{"compound": "C diffusion along the coincidence interface of Cu(111) with C-terminated 3C-SiC(-1-1-1)", "system": "matched at 13:9 surface cells, rotated by 13.9°, SiC strained by -1.4% and -1.4%", "method": "r²SCAN", "remark": "this method missed its lab check; an idealized interface", "energy of the segregated solute minus that at its most stable site in bulk Cu [eV]": -0.31}
{"compound": "ZnO:La (P6₃mc) with [La] = 5.9×10²⁰ cm⁻³ (1.39% of Zn sites)", "system": "periodic array of neutral dopants, at the undoped r2SCAN lattice, no spin-orbit coupling", "method": "TASK on r²SCAN geometries", "remark": "the same calculation in HSE06 missed its lab check", "Burstein–Moss shift ΔEBM (undoped host, rigid bands, same electron concentration) [eV]": 0.882, "rigid-band electron optical effective mass of the undoped host at equal carrier density [m_0]": 0.398, "rigid-band unscreened plasma energy of the pristine host at equal electron density [eV]": 1.43}
{"compound": "CHOH adsorbed on a Ru(0001) slab already carrying 1.9 chd per nm²", "system": "1.59 nm² cell, chd: 1,3-cyclohexadiene", "method": "r²SCAN+rVV10//rev-vdW-DF2", "remark": "the same calculation in rev-vdW-DF2 missed its lab check on clean surfaces; an adsorbed state may be short-lived; the clean surface's cell may differ in width", "shift in adsorption energy vs. the clean surface (positive if weaker) [eV]": 0.11}
{"compound": "amorphous ternary oxide containing indium and zinc in a mole ratio of 5 to 1", "system": "O atom (bonded to 3 In and 1 Zn at 2.10 to 2.20 Å), defect-free, quenched sample 6", "method": "LAK on r²SCAN geometries", "remark": "such values missed their lab check; a learned potential made the glass; the sign means little, as η is near 1", "NQCC C_Q for ¹⁷O [MHz]": -1.25}